Q: What does r2SCAN give for a (001)-oriented NbTiHf4Mg2N8 surface in I4/mmm?
A: The surface energy per unit area is 1.52 J/m².

Q: What does r²SCAN+rVV10 give for the (0001) surface of Au3In in P63/mmc?
A: The surface energy per unit area is 1.11 J/m².